First-principles data

When HfZr2SnO8 in P-42m, #111 is calculated with GGA-PBEsol, the V/N is 11 Å3/atom.

When MoCoRhCu in I-4m2, #119 is calculated with SevenNet-l3i5 (machine-learned potential), the V/N is 13 Å3/atom.

We ran GGA-PBEsol on FeAu4Zn3 in P4/mmm, #123 and found that its V/N is 15 Å3/atom.

When Sr2Cu in I4/mmm is calculated with r²SCAN, the V/N is 35 Å3/atom.

When HfV2MoO6 in R3, #146 is calculated with SevenNet-0 (machine-learned potential) (remark: doubtful: it relaxed to a cell whose proportions differ from the given one's by over 8%), the V/N is 12 Å3/atom.

When MgCd2Te3 in Cmc21, #36 is calculated with PET-MAD-S 1.6+D3(BJ) (machine-learned potential), the V/N is 34 Å3/atom.

When Nb6VPd in I4/mmm, #139 is calculated with r²SCAN, the V/N is 17 Å3/atom.

When Ge4SeS3 in Cm, #8 is calculated with rev-vdW-DF2, the V/N is 24 Å3/atom.

We ran GGA-PBEsol on ScBiS2 in C2/c, #15 and found that its V/N is 24 Å3/atom.

We ran GGA-PBEsol on WNiGe in Pnma, #62 and found that its V/N is 13 Å3/atom.

We ran PET-OMat-S (machine-learned potential) on Cr5Al in P4/mmm, #123 and found that its V/N is 12 Å3/atom.

When BiSb3Se4Te2 in Cm, #8 is calculated with HSE06+D3, the V/N is 30 Å3/atom.

When La6C2BiSb in Fm-3m, #225 is calculated with r²SCAN, the V/N is 28 Å3/atom.

We ran PET-OMat-S (machine-learned potential) on Zr2CrN3 in Immm, #71 and found that its V/N is 11 Å3/atom.

When β-InSe is calculated with r2SCAN+rVV10, the V/N is 30 Å3/atom.

When K2Mg2Si2O7 in P-31m, #162 is calculated with HSE06, the V/N is 11 Å3/atom.